Simulation summary

* a-HfO2 (6.7 OH/nm²), dichlorobis(cyclopentadienyl)hafnium adsorbed on a full inhibitor layer of (dimethylamino)trimethylsilane (bound by SiMe3(NMe2) + H* → SiC3H9* + C2H7N; 2.5 per nm²), 1.19 nm² cell: transition-state theory on ωB97M-V//r2SCAN+rVV10 (remark: not checked against measurements; one patch of a glass that a learned potential made; with estimated vibrations) k_B T² d ln k_des/dT for molecular desorption at 250 °C 0.84 eV, lg(k_des/s⁻¹), molecular desorption, T = 150 °C 7.7, lg(k_des/s⁻¹), molecular desorption, T = 250 °C 9.6, lg(k_des/s⁻¹), molecular desorption, T = 350 °C 10.9
* clean (0001) surface of ruthenium, aniline adsorbed, 1.01 nm² cell: transition-state theory on rev-vdW-DF2//r2SCAN+rVV10 (remark: this method missed its lab check on desorption) k_B T² d ln k_des/dT for molecular desorption at 250 °C 3.01 eV, lg(k_des/s⁻¹), molecular desorption, T = 150 °C -16.8, lg(k_des/s⁻¹), molecular desorption, T = 250 °C -10.0, lg(k_des/s⁻¹), molecular desorption, T = 350 °C -5.3, lg(k_des/s⁻¹), molecular desorption, T = 450 °C -2.0
* clean (110) surface of molybdenum, MoO2Cl2 adsorbed on a full inhibitor layer of 1,3-dimethylimidazol-2-ylidene (bound by IMe → C5H7N2* + ½ H2; 2.6 per nm²), less one molecule per cell,, 1.54 nm² cell: transition-state theory on r2SCAN+rVV10 (remark: not checked against measurements; its electronic state is in doubt; with estimated vibrations) k_B T² d ln k_des/dT for molecular desorption at 400 °C 5.19 eV, log₁₀ of the Arrhenius prefactor for desorption of the intact molecule, in s⁻¹, at 400 °C 18.2, lg(k_des/s⁻¹), molecular desorption, T = 250 °C -31.9, lg(k_des/s⁻¹), molecular desorption, T = 400 °C -20.7, lg(k_des/s⁻¹), molecular desorption, T = 550 °C -13.6
* a-Al2O3 (7.2 OH/nm²), tricarbonyl(cycloheptatriene)molybdenum adsorbed on a full inhibitor layer of ethanol (bound by EtOH + OH* → C2H5O* + H2O; 5.4 per nm²), 1.11 nm² cell: transition-state theory on r2SCAN+rVV10 (remark: not checked against measurements; one patch of a glass that a learned potential made; the slab has a lower form; with estimated vibrations) k_B T² d ln k_des/dT for molecular desorption at 250 °C 0.57 eV, log₁₀ of the Arrhenius prefactor for desorption of the intact molecule, in s⁻¹, at 250 °C 17.9, lg(k_des/s⁻¹), molecular desorption, T = 150 °C 11.2, lg(k_des/s⁻¹), molecular desorption, T = 250 °C 12.5
* clean (110) surface of tungsten, bis(diethylamino)silane adsorbed on a full inhibitor layer of (dimethylamino)trimethylsilane (bound by SiMe3(NMe2) → SiC5H14N* + ½ H2; 2.0 per nm²), less one molecule per cell,, 1.48 nm² cell: transition-state theory on rev-vdW-DF2//r2SCAN+rVV10 (remark: not checked against measurements; with estimated vibrations) k_B T² d ln k_des/dT for molecular desorption at 250 °C 3.21 eV, lg(k_des/s⁻¹), molecular desorption, T = 150 °C -17.8, lg(k_des/s⁻¹), molecular desorption, T = 250 °C -10.5, lg(k_des/s⁻¹), molecular desorption, T = 350 °C -5.5
* a-SiO2 (4.1 OH/nm²), RuO4 adsorbed on a full inhibitor layer of acetic acid (bound by AcOH + OH* → C2H3O2* + H2O; 3.4 per nm²), less one molecule per cell,, 1.45 nm² cell: transition-state theory on HSE06-D3(BJ)//r2SCAN+rVV10 (remark: not checked against measurements; one patch of a glass that a learned potential made; the slab has a lower form; with estimated vibrations) k_B T² d ln k_des/dT for molecular desorption at 250 °C 0.43 eV, lg(k_des/s⁻¹), molecular desorption, T = 150 °C 10.3, lg(k_des/s⁻¹), molecular desorption, T = 250 °C 11.3, lg(k_des/s⁻¹), molecular desorption, T = 350 °C 11.9
* amorphous Si3N4 with 4.3 NH2 and 4.3 NH per 100 Å² of surface, tetrakis(dimethylamido)titanium adsorbed on a full inhibitor layer of acetic acid (bound by AcOH + NH2* → C2H3O2* + NH3; 4.3 per nm²), 1.16 nm² cell: transition-state theory on HSE06-D3(BJ)//r2SCAN+rVV10 (remark: not checked against measurements; one patch of a glass that a learned potential made; the slab has a lower form; with estimated vibrations) k_B T² d ln k_des/dT for molecular desorption at 250 °C 0.72 eV, lg(k_des/s⁻¹), molecular desorption, T = 150 °C 10.2, lg(k_des/s⁻¹), molecular desorption, T = 250 °C 11.9, lg(k_des/s⁻¹), molecular desorption, T = 350 °C 13.0
* bare (100) face of TiN, bis(ethylcyclopentadienyl)ruthenium adsorbed on a full inhibitor layer of chlorotrimethylsilane (bound by SiMe3Cl → SiC3H9* + Cl*; 2.2 per nm²), less one molecule per cell,, 1.78 nm² cell: transition-state theory on optB88-vdW//r2SCAN+rVV10 (remark: not checked against measurements; with estimated vibrations) k_B T² d ln k_des/dT for molecular desorption at 250 °C 1.58 eV, lg(k_des/s⁻¹), molecular desorption, T = 150 °C -0.6, lg(k_des/s⁻¹), molecular desorption, T = 250 °C 3.0, lg(k_des/s⁻¹), molecular desorption, T = 350 °C 5.5